Simulation summary

At the MS2 level, Pb at the In position (PbIn) in InAlO3 (R32) (1-in-8 replacement) shows a total magnetization of the cell of 0.926 μB and a largest local spin magnetic moment μ_spin of 0.196 μB.

According to PBE+D3(BJ), a sheet of Bi2OS2 (P4/nmm) (1 layer) has a cleavage energy of 0.71 J/m^2.

At the r2SCAN level, CsLuS2 (R-3m) shows a cell volume per atom of 27.8 A^3/atom.

At the PBE level, Al4SnSiO10 (Amm2) shows a calculated energy band gap of 3.81 eV.

According to r2SCAN+D3(BJ), a neutral S vacancy (next to 1 Ta and 2 Zr) in TaZrS4 (P2/m) (24-atom cell) has an electronic density of states near the Fermi level (within about 0.4 eV) of 0.413 states/eV per atom.

According to PET-OMat-S (machine-learned potential), FeNiP4 (P2/m) has a formation energy per atom of -0.46 eV per atom.

At the rev-vdW-DF2 level, a neutral vacancy on the Te sublattice (VTe) (next to 3 Sb and 3 Sn) in SnBiSbTe4 (R3m) (28-atom supercell, elemental reference states) shows a formation energy of 1.98 eV.

According to PBE, LiSbTiSnO6 (R3) has an average electronic part of the relative permittivity of 6.712 and a directionally averaged long-wavelength refractive index of 2.591.

At the r2SCAN level, a neutral vacancy on the Hf sublattice (VHf) in ordered Hf0.5Zr0.5N (P-6m2) ((0001)-oriented, in-plane biaxial strain of -1.2%, supercell size 36 atoms) shows an electronic density of states near the Fermi level (within about 0.4 eV) of 0.254 states/eV per atom.

At the r2SCAN level, a (010)-oriented surface of ordered Hf0.5Zr0.5O2 (Pmmn) (film 3.6 angstroms in thickness) shows an E_vac − E_CBM of 2.25 eV.

According to PBE, the (11-20) surface of NiAs-type CrTe (P63/mmc) (8.2 Å film) has a net magnetic moment μ of 1.99 μB per atom.

According to PBEsol, C at the N position (CN) in aluminium nitride (doped with 12.5% carbon and biaxially strained by -0.5% in the (0001) plane) (remark: doubtful) has a total magnetization of the cell of 1 μB.

At the PBE+D3(BJ) level, a neutral Se vacancy (next to 3 Ti) in TiMoSe4 (P-6m2) (24-atom cell) shows an average outward breathing displacement of the defect's nearest neighbours of 0.253 angstrom and a displacement d_max of the most displaced host atom of 0.611 angstrom.

According to LDA, N at the C position (NC) in 2H-carborundum (P6_3mc) (+1.5% biaxial strain in the (0001) plane, 1/18 doping) (remark: doubtful) has a substitution energy E_sub of -0.38 eV.

At the r2SCAN+D3(BJ) level, a neutral Al vacancy in ScGa2AlO6 (R3) (40-atom cell, from the pure elements) shows a formation energy of 12.87 eV.

At the PBE level, ordered NaBr0.25Cl0.75 (Pm-3m) shows a cell volume per atom of 24.1 A^3/atom.

At the HSE06@PBE level, a (111)-oriented surface of elemental silicon (H-capped slab of thickness 9.5 Å) shows an ionization energy of 5.17 eV.

According to PET-OMAD-S (machine-learned potential), the (11-20) surface of wurtzite InN (P63mc) (9.0 Å film) has a surface energy σ of 1.43 J/m^2.

According to PET-MAD-S 1.6 (machine-learned potential), Ti substituting for Hf in Hf2Au (I4/mmm) (under -0.75% of biaxial strain in the (001) plane, 1 in 18) has a substitution energy E_sub of 0.17 eV.

According to PBE0@PBE, a (0001)-oriented surface of α-quartz-type beryllium difluoride (film 10.4 angstroms in thickness) has a calculated energy band gap of 10.21 eV.

According to PET-OMAD-S (machine-learned potential), Ge substituting for Zr in rutile-type ZrO2 (P42/mnm) (1 in 8) has a substitution energy E_sub of 5.83 eV.

At the r2SCAN+rVV10 level, a (110)-oriented surface of chalcopyrite BeSnAs2 (film 11.9 angstroms in thickness) (remark: doubtful: it includes the strain energy of another functional's geometry) shows a surface energy σ of 0.98 J/m^2.

According to PBE0@PBE, a (110)-oriented surface of disilicon dinitride oxide (Cmc2_1) (film 18.8 angstroms in thickness) has a calculated direct gap E_g,dir of 6.245 eV.

At the PBEsol level, spinel magnesium thioaluminate shows a highest Γ-point phonon frequency of the simulation cell of 422.8 cm⁻¹.

At the HSE06@PBE level, a (110)-oriented surface of gallium monophosphide (film 7.7 angstroms in thickness) shows a calculated energy band gap of 1.87 eV. Experiment gives bulk GaP (F-43m) a band gap of 2.24 eV (300 K).

At the PBE level, InGa2Al2As4P (Cm) shows a density ρ of 4.406 g/cm³, an avg. NN distance r_NN of 2.464 angstrom, an a-axis lattice constant of 13.52 angstrom, a unit cell dimension b of 4.082 angstrom, a lattice constant c of 10.01 angstrom and an angle between the a and c axes of the conventional cell of 119.3 deg.

At the PBE level, a (100)-oriented surface of ordered PbS0.4Se0.6 (I4/mmm) (film 4.3 angstroms in thickness) (remark: doubtful: it includes the strain energy of another functional's geometry) shows a surface energy σ of 0.18 J/m^2.

At the LDA level, P at the S position (PS) (next to 3 Ti) in TiSnS4 (P-3m1) (1-in-16 replacement) shows a calculated E_LUMO − E_HOMO of 0.000 eV.

At the PBE level, Au4Cu (R-3m) shows an a-axis lattice constant of 2.902 angstrom and a lattice constant c of 34.85 angstrom.

At the revPBE level, SrCu2Sb2 (P4/nmm) shows an electronic density of states near the Fermi level (within about 0.4 eV) of 0.308 states/eV per atom.

At the r2SCAN+D3(BJ) level, an isolated sheet of ordered GaTe0.5S0.5 (R3m) (1L) shows an avg. NN distance r_NN of 2.463 angstrom, a thickness between the outermost atoms of 4.722 angstrom and an a-axis lattice constant of 3.847 angstrom.

At the PBE level, BaSr3Zr4O12 (Pm) shows a density ρ of 5.500 g/cm³, an avg. NN distance r_NN of 2.208 angstrom, an a-axis lattice constant of 5.883 angstrom, a unit cell dimension b of 8.318 angstrom, a lattice constant c of 5.905 angstrom and an angle between the a and c axes of the conventional cell of 90.16 deg.